Simulation summary

Formula; Space group; Case; Theory; Remark; Result
Bi2S2Se; Immm; -; PBEsol; -; calculated bandgap 0.75 eV
Zr3O2; R-3c; -; MACE-MPA-0 (machine-learned potential); -; mean atomic volume 14.9 A^3/atom
NpAsTe; P4/nmm; Sb_Te center, 25% Sb; HSE06; -; "cell spin magnetic moment 13.26 Bohr magnetons; largest local magnetic moment (spin contribution) 3.786 Bohr magnetons"
Sr2PtAl; R3m; (11-20) surface plane, 6.5 Å film; HSE06; doubtful: it includes the strain energy of another functional's geometry; surface energy γ 0.67 J/m²
Ga4PAs2Sb; P3m1; Te_Sb center (site 1 of 2), 1 in 6; r²SCAN+SOC; doubtful: it includes the strain energy of another functional's geometry; substitution energy 0.48 eV
Ti3Ag; P4/nmm; (1 0 0) surface plane, 7.2 Å film; r²SCAN; doubtful: the cells may differ in a second way, such as a distortion that only some of them made, so their differences needn't come from the stated change; surface energy γ 1.89 J/m²
WPd12; Im-3; Zn_Pd center, 1 in 24; PET-OMat-S (machine-learned potential); -; substitution energy -1.00 eV
BeZnS2; -; (010) film, about 7 Å thick ({110} on the underlying cubic axes), with Te for the outermost S; HSEsol; -; electron affinity 3.00 eV